Formula & Symmetry & Functional & Smallest first-neighbour distance of hafnium [Å] & Maximum distance from Hf to its first-shell neighbors [Å] \\
\hline
Hf$_3$Ta$_2$Co$_2$ & C2/m & DFT (r2SCAN) & 2.536 & 3.312 \\